Simulation summary

Q: What does r²SCAN give for hexagonal cesium fluoride (CsF$_5$) (space group P6$_3$/mmc)?
A: The nearest-neighbour F–F distance is 1.40 angstrom and the shortest Cs–F distance is 2.86 angstrom.